| formula | symmetry | functional | magnetization M [μB per atom] |
|---|---|---|---|
| trigonal Li₃MgB₆C₆ | P312 | r2SCAN | 0.00 |